Zr4Pt4PbGeSn2 (Cm); optB86b-vdW (remark: doubtful: it includes the strain energy of another functional's geometry); alloy formation enthalpy from the R3m parent compounds Zr2Pt2GeSn and Zr2Pt2PbSn: 3.177 meV/atom